DFT results

- HgBa2CoO4 (space group P4/mmm), +0.75% uniaxial strain along [100]: PET-OMat-S (machine-learned potential) strain energy 0.245 meV atom⁻¹, uniaxial tensile stress (negative in compression) 0.566 GPa
- HgCdSTe (space group P3m1), -0.75% uniaxial strain along [11-20]: PET-OMAD-S (machine-learned potential) strain energy 0.167 meV atom⁻¹, uniaxial tensile stress (negative in compression) -0.253 GPa
- InAl3O6 (space group Cm), +2.4% biaxial strain in the (010) plane, other dimensions held: MACE-MPA-0 (machine-learned potential) strain energy 14.34 meV atom⁻¹, half-trace of the in-plane stress tensor (compression negative) 8.331 GPa
- In2Te3, atomically thin sheet, -1% biaxial strain in its plane: DFT-PBEsol (remark: doubtful) strain energy 2.178 meV atom⁻¹
- Hf2TiS3Se3, sheet, +2% biaxial strain in its plane: PET-OMat-S+D3(BJ) (machine-learned potential) strain energy 7.709 meV atom⁻¹, mean in-plane 2D stress (positive = tensile) 1.608 N/m
- Sn3Ge4Si3 (space group Cm), +1% biaxial strain in the (11-20) plane: GFN1-xTB (tight binding) strain energy 1.742 meV atom⁻¹, half-trace of the in-plane stress tensor (compression negative) 1.125 GPa
- Sn2Si3C5 (space group R3m), +1% biaxial strain in the (10-10) plane: MACE-MPA-0 (machine-learned potential) strain energy 2.830 meV atom⁻¹, half-trace of the in-plane stress tensor (compression negative) 3.489 GPa
- BaSrMo2O6 (space group P4/mmm), -2.4% biaxial strain in the (001) plane: DFT-PBEsol (remark: doubtful) strain energy 23.05 meV atom⁻¹
- Au2CuIn3Sn6 (space group P3m1), +0.8% biaxial strain in the (0001) plane: DFT-PBEsol (remark: doubtful) strain energy 0.604 meV atom⁻¹
- zinc-blende CdS (space group F-43m), +2% uniaxial strain along [111], other dimensions held: DFT-PBE strain energy 2.519 meV atom⁻¹, uniaxial tensile stress (negative in compression) 1.751 GPa
- MnFePtNi (space group Pmmm), +3% uniaxial strain along [001]: MACE-MPA-0 (machine-learned potential) strain energy 4.287 meV atom⁻¹, uniaxial tensile stress (negative in compression) 3.778 GPa
- Hf6CN3 (space group Pm), -1.5% biaxial strain in the (100) plane: PET-OMAD-S (machine-learned potential) strain energy 8.606 meV atom⁻¹, half-trace of the in-plane stress tensor (compression negative) -6.883 GPa
- Cu6ZnBi (space group Pmm2), +2% biaxial strain in the (010) plane: SevenNet-l3i5 (machine-learned potential) strain energy 3.578 meV atom⁻¹, half-trace of the in-plane stress tensor (compression negative) 1.930 GPa
- double perovskite Ba2ScNbO6, +1.6% biaxial strain in the (001) plane: SCAN strain energy 6.587 meV atom⁻¹, half-trace of the in-plane stress tensor (compression negative) 5.002 GPa
- WC-type MoP, +0.8% uniaxial strain along [11-20]: PET-MAD-S 1.6 (machine-learned potential) strain energy 0.824 meV atom⁻¹, uniaxial tensile stress (negative in compression) 2.314 GPa
- γ-TeO2 (space group P212121), -0.75% biaxial strain in the (001) plane: MACE-MPA-0 (machine-learned potential) strain energy 0.292 meV atom⁻¹, half-trace of the in-plane stress tensor (compression negative) -0.371 GPa